compound, symmetry, functional, result
YTiFe10, Pmmm, r2SCAN meta-GGA, average Bader charge of Y 1.65 e; average Bader charge of Ti 1.39 e; average Bader charge of Fe -0.30 e
Sr3As, R-3m, r2SCAN+rVV10, site-projected magnetic moment of As 0.05 μB